Computed values

compound & symmetry & method & bulk modulus [GPa] \\
\hline
Ga2Au4Na & No. 14 & r²SCAN & 88 \\
GaFeMnO4 & No. 74 & r2SCAN+U & 179 \\
AlSc3C4 & No. 71 & PBEsol & 174 \\
InHf2P & No. 194 & r2SCAN+rVV10 & 118 \\